First-principles data

Formula & Symmetry & Method & Remark & E_form [eV atom⁻¹] \\
\hline
Sn₃C₃Si₂ & No. 156 & SCAN & doubtful: it includes the strain energy of another functional's geometry & 0.80 \\
LaBiAl₂O₆ & No. 155 & r2SCAN meta-GGA & - & -2.93 \\
Sc₂AuSn & No. 216 & PET-MAD-S 1.6 (machine-learned potential) & - & -0.25 \\
SrPbTi₂O₆ & No. 44 & r2SCAN meta-GGA & - & -3.00 \\